Computed values

Q: What does DD-PBE0 on HSE06 geometries give for a Ru substitutional on Hf (RuHf) in monoclinic HfO$_{2}$ (charge -1, spin 1/2, about C1 symmetry, nucleus: Ru with 6 O at 1.99 to 2.23 Å, part of the defect and with the most spin) (remark: not checked against measurements; the sign means little, as η is near 1)?
A: The quadrupole coupling eQVzz/h of ¹⁰¹Ru is 140 MHz.